intact N2 molecule in the interstitial space of amorphous In–Ga–Zn oxide (In/Ga/Zn = 1/1/4), adjacent to a void, where the 0 charge state is an intact N2 molecule with one N coordinated to no cation and the other to Zn at 2.46 Å, E_F at the conduction band edge, with respect to gaseous N2 by HISS (remark: a learned potential made the glass; not checked against measurements; without dispersion; one site in one model; includes a lasting rearrangement of the glass) → E^f (q = 0) 1.48 eV
missing Si atom close to the SiO2/Si(111) heterointerface, interface 1, 4.0 Å deep in Si, site with Si coordination number 4, μ_e at the VBM of Si, Si as the atomic reservoir by HISS (remark: one site in one model; a nearby site is lower; a lower state of another sort isn't counted; not checked against measurements) → defect formation energy E_f for q = +2 4.67 eV, defect formation energy E_f for q = +1 4.47 eV, defect formation energy E_f for q = -1 5.64 eV, defect formation energy E_f for q = -2 7.15 eV
CH3C adsorbed on Al-terminated Ni2Al3(10-11) by optB88-vdW//rev-vdW-DF2 (remark: the same calculation in rev-vdW-DF2 missed its lab check) → formation energy w.r.t. CH4(g) + H2(g) 0.88 eV
missing Si atom close to the Si3N4/Si(111) heterointerface, interface 1, 4.6 Å deep in Si, site with Si coordination number 4, μ_e at the VBM of Si, Si as the atomic reservoir by r2SCAN meta-GGA (remark: one site in one model; a nearby site is lower; a lower state of another sort isn't counted; not checked against measurements) → defect formation energy E_f for q = +2 4.20 eV, defect formation energy E_f for q = +1 3.72 eV, defect formation energy E_f for q = 0 3.57 eV, defect formation energy E_f for q = -1 4.15 eV
CHCHCCHCCH/Rh(100) adsorption system by rev-vdW-DF2 (remark: this method missed its lab check) → formation energy w.r.t. CH4(g) + H2(g) 4.99 eV
O2 interstitial in amorphous Ga-Zn oxide with a cation ratio of Ga:Zn = 5:1, void-adjacent site where it sits as triplet O2 in charge state 0, neither O bonded to a metal, E_F at the CBM, relative to O2 gas by HSE06 hybrid DFT (remark: a learned potential made the glass; not checked against measurements, and a related check on crystals missed; without dispersion; one site in one model) → E^f (q = 0) 0.99 eV, E^f (q = -1) -0.54 eV, E^f (q = -2) -1.40 eV
interstitial hydrogen near the interfaces of SiO2 with the two polar faces of GaN, at 1.8 Å from interface 1 into amorphous SiO2 (GaN (0001), Ga face, against SiO2), q = +1: bonded to 1 O, q = -1: bonded to 1 Si, E_F at the VBM of GaN, relative to the isolated H2 molecule by HSE06 hybrid DFT (remark: one site in one model; includes a wider rearrangement of the stack; not checked against measurements) → defect formation energy E_f for q = -1 3.20 eV
O vacancy in the vicinity of the a-HfO2/a-La2O3 interface, 3.2 Å from interface 1 in a-HfO2, coordinated by 4 Hf, E_F at the a-La2O3 VBM, chemical potential referenced to O2 molecules by HISS (remark: one site in one model; the defect moves or rebonds away from this site; not converged with the cell's size; a lower structure may be missing; not checked against measurements) → defect formation energy E_f for q = +2 -2.55 eV
MoN(PF3) on β-Mo2N(001) with both Mo and N atoms in the terminating layer by RPBE//rev-vdW-DF2 (remark: the same calculation in rev-vdW-DF2 missed its lab check; a ligand is bound by another atom than usual) → formation energy relative to Mo(s), HF(g), PH3(g), NH3(g) and H2(g) -0.04 eV
interstitial H near the interface of GeO2 on Ge(111), 2.2 Å into the amorphous GeO2 from interface 1, bonded to 1 O at charge +1, bonded to 1 O at charge -1, Fermi level at the VBM of Ge, against H2 molecules by r2SCAN meta-GGA (remark: one site in one model; includes a wider rearrangement of the stack; the H stays a proton, with its electrons on the stack's own atoms; not checked against measurements) → defect formation energy E_f for q = -1 0.73 eV
adsorbed CoCl on CoAl(110) (mixed Al/Co termination, C2H5 precoverage 5.5 nm⁻²), surface cell area 0.91 nm² by RPBE//rev-vdW-DF2 (remark: the same calculation in rev-vdW-DF2 missed its lab check on clean surfaces; the program warned about an electronic state; the search may have missed a lower arrangement of the layer) → formation energy with Co(s), HCl(g) and H2(g) as reference states 0.31 eV, adsorption energy relative to that on the clean surface (positive = destabilized) 0.91 eV
substitutional N on an O site near the amorphous Al2O3/amorphous InGa3Zn2O8 interface, 0.2 Å into the amorphous InGa3Zn2O8 from interface 1, at a site bonded to 1 Al + 1 Ga + 1 Zn, Fermi level at the VBM of amorphous InGa3Zn2O8, against N2 molecules and O2 molecules by r2SCAN meta-GGA (remark: one site in one model; not converged with the cell's size; not checked against measurements) → defect formation energy E_f for q = +1 3.71 eV
near-interface oxygen vacancy in the a-Al2O3/SnO(001) stack, 4.9 Å from interface 2 on the amorphous Al2O3 side, site bound to 3 Al, Fermi energy at the SnO valence band edge, chemical potential from molecular O2 by HISS (remark: one site in one model; not checked against measurements) → defect formation energy E_f for q = +1 6.92 eV, defect formation energy E_f for q = 0 6.80 eV
CH3CO on the Al-terminated (100) surface of NiAl by rev-vdW-DF2 (remark: this method missed its lab check) → formation energy relative to CH4(g), H2O(g) and H2(g) 0.31 eV
interstitial C near the interface of SiO2 on 4H-SiC(1-100), 1.0 Å into the amorphous SiO2 from interface 2, bonded to 1 C + 3 Si at charge +2, bonded to 1 C + 2 Si at charge -2, Fermi level at the VBM of 4H-SiC, against graphite by HSE06 hybrid DFT (remark: one site in one model; includes a wider rearrangement of the stack; the defect moves or rebonds away from this site; not converged with the cell's size; not checked against measurements) → defect formation energy E_f for q = 0 1.16 eV
NH2 adsorbed on CH3-precovered Ru(0001) with 5.9 CH3 per nm², surface cell area 1.02 nm² by rev-vdW-DF2 (remark: this method missed its lab check on clean surfaces) → formation energy w.r.t. NH3(g) + H2(g) -0.49 eV, adsorption energy relative to that on the clean surface (positive = destabilized) 0.26 eV
O_i in the interfacial region of HfO2 on Si(001), 0.9 Å into the amorphous HfO2 from interface 2, the lower (001) face of Si against HfO2, bonded to 1 Hf + 1 Si at charge 0, bonded to 1 Hf + 1 Si at charge -2, Fermi level at the VBM of Si, against O2 molecules by HSE06 hybrid DFT (remark: one site in one model; not checked against measurements) → defect formation energy E_f for q = -2 -0.21 eV
SiH3 adsorbed on Si-terminated IrSi(011) (axes b < a < c) precovered with 8.9 CH3 per nm², surface cell area 1.57 nm² by optB88-vdW//rev-vdW-DF2 (remark: the same calculation in rev-vdW-DF2 missed its lab check on clean surfaces; the layer has a lower arrangement that the search missed) → formation energy w.r.t. SiH4(g) + H2(g) -0.59 eV
Cl at an interstitial site in amorphous In-Ga oxide (In:Ga = 2:1 at. ratio), averaged over sites, E_F = CBM, ½Cl2 reference by r2SCAN meta-GGA (remark: a learned potential made the glass; not checked against measurements) → E^f (q = -1) -0.39 eV
O vacancy in the vicinity of the a-Al2O3/a-HfO2 interface, 4.1 Å from interface 1 in a-Al2O3, coordinated by 3 Al, E_F at the a-HfO2 VBM, chemical potential referenced to O2 molecules by r2SCAN meta-GGA (remark: one site in one model; not converged with the cell's size; not checked against measurements) → defect formation energy E_f for q = +1 3.98 eV
near-interface interstitial H atom in the pseudomorphic Al0.5Ga0.5N-on-GaN(0001) stack, 6.3 Å into the Al0.5Ga0.5N from interface 1, the Ga face, (0001), of GaN against Al0.5Ga0.5N, bonded to 1 Ga + 1 N at charge +1, bonded to 1 Al + 2 Ga at charge -1, Fermi level at the VBM of GaN, against H2 molecules by HSE06 hybrid DFT (remark: one site in one model; the H stays a proton, with its electrons on the stack's own atoms; not checked against measurements) → defect formation energy E_f for q = 0 2.97 eV
interstitial H near the interface of HfO2 on Ge(001), 3.9 Å into the Ge from interface 1, the upper (001) face of Ge against HfO2, bonded to 1 Ge at charge +1, bonded to 1 Ge at charge -1, Fermi level at the VBM of Ge, against H2 molecules by HSE06 hybrid DFT (remark: one site in one model; includes a wider rearrangement of the stack; not converged with the cell's size; its depth differs with its charge; not checked against measurements) → defect formation energy E_f for q = +1 -1.46 eV
Ti(CH3NCH2)(N(CH3)2)3 adsorbed on Si/Ti-terminated C54-TiSi2(131) (axes a < b < c) by rev-vdW-DF2 (remark: this method missed its lab check) → formation energy relative to Ti(s), CH4(g), NH3(g) and H2(g) 2.87 eV
atomic hydrogen bound to Ir(211) in the presence of 2.2 preadsorbed acac ligands per nm², 1.82 nm² cell, acac: acetylacetonate by rev-vdW-DF2 (remark: this method missed its lab check on clean surfaces) → formation energy relative to H2(g) -0.47 eV